| Formula | Symmetry | System | Theory | Remark | Result |
|---|---|---|---|---|---|
| single tungsten atom on the TiN(111) surface capped by a full NH monolayer at the lattice sites of the next nitrogen layer | - | adsorbed without reacting with the surface | r2SCAN+rVV10 | this method missed its lab check; rests on an intact structure that is metastable against reacting with the surface; an idealized termination | Eb = E_slab + E_atom − E_slab+atom 4.11 eV |
| O-doped GaN (P63mc, 1.39% of N sites substituted, 6.1×10²⁰ cm⁻³) | - | neutral dopants arranged periodically, fixed undoped r2SCAN cell, without spin-orbit interaction | TASK on r2SCAN geometries | not checked against measurements | free-electron-to-donor ratio n/ND 1 |
| T-phase (P42/nmc) HfO2 (001) film with 4 layers of metal ions and vacuum on both sides | - | indices defined for lattice constants 3.6, 3.6, 5.2 Å, nothing adsorbed | LDA on r2SCAN+rVV10 geometries | not checked against measurements; it may have no barrier to the lower form; only metastable | surface formation energy (mean of both faces) 1.73 J/m²; excess energy over the monoclinic bulk crystal (space group P21/c) 800.4 meV per cation; magnitude of the vacuum-level offset between the two faces 0.00 eV |
| H-covered Si(001)-2×1 | - | reaction H* + H* → H2(g) (recombinative desorption) at neighbouring atoms of two dimers in one row (Ge-H and Ge-H), 2.36 nm² cell | r2SCAN+rVV10 | - | zero-point energy correction to the activation energy -0.08 eV; ΔE_ZPE of the reaction, with the products at infinite separation -0.14 eV |
| 4H-silicon carbide | - | (V_C + V_C) complex, 4H polytype, charge +2, on the C site with 4 Si at 1.89 Å and the C site with 4 Si at 1.88 to 1.90 Å, atom: C with 4 Si at 1.84 to 1.91 Å, 3.1 Å from the defect | HSE06 ΔSCF on r2SCAN geometries | such values missed their lab check | C 1s BE shift referenced to the same crystallographic site in the pristine host 1.03 eV; C 1s BE shift referenced to the mean over C sites in the pristine host 1.00 eV |
| amorphous Ta2O5 with 4.7 OH per nm² | - | bis(ethylcyclopentadienyl)ruthenium adsorbed on a full inhibitor layer of acetic acid (bound by AcOH + OH* → C2H3O2* + H2O; 3.9 per nm²), 1.27 nm² cell | transition-state theory on optB88-vdW//r2SCAN+rVV10 | not checked against measurements; one patch of a glass that a learned potential made; the slab has a lower form; with estimated vibrations | Arrhenius Ea for molecular desorption at 250 °C 0.97 eV; base-10 logarithm of the rate constant for desorption of the intact molecule in s⁻¹ at 150 °C 6.6; base-10 logarithm of the rate constant for desorption of the intact molecule in s⁻¹ at 250 °C 8.9; base-10 logarithm of the rate constant for desorption of the intact molecule in s⁻¹ at 350 °C 10.4 |
| amorphous indium gallium zinc oxide with an atomic ratio of In:Ga:Zn = 4:2:3 | - | In atom (neighbours O at 2.02, 2.15, 2.15, 2.23 and 2.37 Å; nearest metal Zn at 2.96 Å; 2.27 Å from the defect) at an O vacancy holding one H (charge 0; as H on metal; the missing O was bonded to 1 In, 1 Ga and 2 Zn; nearest metals In at 1.7 Å, In at 2.2 Å, In at 2.3 Å, Zn at 2.9 Å and Ga at 3.4 Å) | LAK on r2SCAN geometries | a learned potential made the glass; this form is never the stable one in HSE06 | site-projected s spin magnetisation (PAW sphere) 0.017 electrons; p component of the local spin magnetization in the PAW sphere 0.029 electrons; l = 2 spin population in the atom's PAW augmentation sphere 0.010 electrons |
| YAG (YAG) | Ia-3d | Ta_i center | HSE06 hybrid DFT | a lower state may be missing; this method missed its lab check | highest stable defect charge state 5 e; minimum stable charge q_min -1 e |
| gas-phase ion-pair dissociation e⁻ + InH2Br → InH2⁺ + Br⁻ + e⁻ | - | - | B2GP-PLYP-D3(BJ)//ωB97X-D3(BJ) | not checked against measurements | thermodynamic threshold energy at 0 K 7.10 eV |
| CH3N/RuSi(110) (CsCl-type, Ru/Si-terminated) | - | - | rev-vdW-DF2 | - | net Bader charge of the adsorbate -1.04 e; adsorption-induced work function change at a coverage of one adsorbate per 0.97 nm² -0.40 eV; upper end of the adsorbate's harmonic vibrational spectrum 3000 cm^-1 |
| LuNi2Si2 | I4/mmm | r2SCAN structure | PBEsol + Boltzmann transport with a constant mean free path | the same calculation in r2SCAN missed its lab check | apparent Hall density at T = 295 K based on the magnitude of the average RH 38.6 ×10²² cm⁻³; Hall mobility at 295 K divided by the mean free path in nm 0.167 cm2/V·s |
| cleavage of adsorbed SiH2OC(CF3)(CHC(CF3)(O)) into surface-bound hexafluoroacetylacetonate and SiH2 on the (111) face of iridium | - | hfac: hexafluoroacetylacetonate | rev-vdW-DF2 | this method missed its lab check; a pose with a barely broken bond is lower; further bonds break past the saddle | activation energy (Ea) relative to the adsorbed reactant state 0.63 eV |